the aqueous cleavage of the Si-H bond of Si(GeH3)F2-H (a cluster model of SiGe) by water (3 further explicit waters, in pure water, associative path) was studied in LC-ωPBE-D3(BJ)/SMD//B3LYP-D4 (remark: this method missed its lab check), where its Gibbs energy of the reactant complex relative to the separated reactants (25 °C) equals 21.4 kJ/mol, its Gibbs energy of the first transition state relative to the separated reactants (Si-O forms and 2 H transfers, 25 °C) equals 45.3 kJ/mol, its Gibbs energy of the intermediate relative to the separated reactants (adduct, 25 °C) equals 25.3 kJ/mol, its Gibbs energy of the second transition state relative to the separated reactants (Si-H breaks and H transfer, 25 °C) equals 66.9 kJ/mol and its Gibbs energy of the product complex relative to the separated reactants (25 °C) equals -80.6 kJ/mol.

Within LDA on r2SCAN geometries, the γ-line for a rigid shift of 1/2[1-10] on the (111) plane of gallium(III) phosphide (F-43m, No. 216) (on the shuffle plane, 3% out-of-plane compression, constant-stress work term included) (remark: not checked against measurements) is found to have a unstable stacking fault energy (relaxed only along the normal) of 1431 mJ/m².

Within transition-state theory on RPBE with PBEsol's prefactor, a lone copper adatom at a close-packed step on Cu(100) whose edge has manganese in every second site (remark: the same calculation in r2SCAN+rVV10 missed its lab check on barriers; the added element's arrangement is assumed) is found to have a rate per path of hopping along the step's foot (25 °C) of 1.5e+07 s⁻¹, a rate per path of hopping along the step's foot (100 °C) of 1.9e+08 s⁻¹, a rate per path of hopping along the step's foot (250 °C) of 3.2e+09 s⁻¹ and a rate per path of hopping along the step's foot (400 °C) of 1.5e+10 s⁻¹.

The reaction SiHCl3(g) + H* → SiHCl2* + HCl(g) (exchange with a surface group; the two bonds swap partners) at a surface Si atom on (110) face of silicon capped with hydrogen atoms (in-plane supercell area 1.25 nm²) was studied in ωB97M-V//r2SCAN+rVV10 with a CCSD(T) cluster correction (remark: not checked against measurements), where its adsorption energy before reaction (negative if bound) equals -0.32 eV, its reaction energy (from the separated reactants to the separated products) equals 0.75 eV, its reaction energy (from the separated reactants to the adsorbed products, before desorption) equals 0.52 eV and its desorption energy of the gaseous product equals 0.23 eV.

Within RPBE, substitutional gold (Au_{Ni}) in nickel (Fm-3m, No. 225) (remark: this method missed its lab check) is found to have an isotropic principal value of the elastic dipole (positive if it expands the crystal) of 8.8 eV.

A Cl atom (in Cl3Hf; bonded to Hf; Cl-Hf 2.33 Å) of reacted HfCl4 (split into Cl3Hf (on Al and Ru) and Cl (on Al and Ru)) on clean RuAl(110) surface (adsorbed at an areal density of 1.00/nm²) was studied in RPBE ΔSCF on r2SCAN+rVV10 geometries (remark: its lab check passed, but had no case like this; other products may be lower), where its core-level Cl 2p3/2 binding energy (from the Fermi level, calibrated to one measured line) equals 198.56 eV.

Within ωB97M-V/SMD//B3LYP-D4 with no outer waters, the monocation [Ag(C6H5N3)(H2O)3]⁺ in water solution (roughly tetrahedral, singlet, ligand bound by 1 ring N, protonated at ring N; ligand, in any protonation state: benzotriazole) (remark: a structure keeps a stray imaginary mode) is found to have a Wiberg bond order from Ag to the ligand's ring N of 0.21, a lowest Wiberg bond order from Ag to water of 0.04 and a highest Wiberg bond order from Ag to water of 0.11.

An O atom (bonded to 2 In and 2 Zn at 1.97 to 2.18 Å) (the lower in coupling of 2 such) in In-Zn-O in the amorphous phase (In:Zn at. ratio 1:3) (quenched structure 3, no defects) was studied in LAK on r2SCAN geometries (remark: such values missed their lab check; a learned potential made the glass), where its quadrupole coupling C_Q of ¹⁷O equals -1.45 MHz.

Within r2SCAN meta-GGA, a Zn atom (with a share of the trapped electrons; neighbours O at 1.93, 2.08 and 2.13 Å; nearest metal Zn at 2.46 Å; 1.64 Å from the defect) at an O vacancy holding one H (charge -1; as H on metal; the missing O was bonded to 1 In and 3 Zn; nearest metals Zn at 1.6 Å, Zn at 1.8 Å, In at 2.0 Å, Zn at 2.2 Å and Zn at 3.1 Å) in amorphous mixed oxide of indium, gallium and zinc in the atomic proportions 5:1:6 (remark: such values missed their lab check; a learned potential made the glass; it may ionize in a larger cell; metals trap two of the electrons, and in HSE06 such forms are almost never as stable as charge +1) is found to have a quadrupole coupling C_Q of ⁶⁷Zn of -17.0 MHz and a field-gradient asymmetry η of 0.79.

An In atom (bonded to 5 O at 2.05 to 2.59 Å) in In-Zn-O in the amorphous phase (In:Zn at. ratio 1:1) (quenched structure 2, no defects) was studied in LAK on r2SCAN geometries (remark: such values missed their lab check, which had only other elements; a learned potential made the glass), where its quadrupole coupling C_Q of ¹¹⁵In equals -200 MHz.

Within LDA on PBEsol geometries, amorphous YSi (melt-quenched) (remark: a learned potential made the glass) is found to have a density of states at the Fermi level of 0.62 states/(eV atom) and an energy above the Cmcm crystal of 0.286 eV/atom.

Copper at an interstitial site (Cu_{i}) in α-quartz silicon dioxide (net spin moment: 1 μB for charge 0, 0 μB for charge -1, metastable defect configuration for charge -1) was studied in r2SCAN meta-GGA (remark: one charge is never the lowest (negative U); this method missed its lab check), where its transition level above valence band (0/-1) equals 4.87 eV and its transition level below conduction band (0/-1) equals 1.74 eV.